DFT results

Calculations on rhombohedral La3Zn2Al7 in R-3m with r²SCAN yield a La 5d electron count per atom (filled states) of 2.5, a lanthanum 5d band centre (filled states only, Fermi level at zero) of -2.20 eV, a La 4f electron count per atom (filled states) of 0.2, a lanthanum 4f band centre (filled states only, Fermi level at zero) of -1.53 eV, a Zn 3d electron count per atom (filled states) of 9.9 and a zinc 3d band centre (filled states only, Fermi level at zero) of -8.03 eV.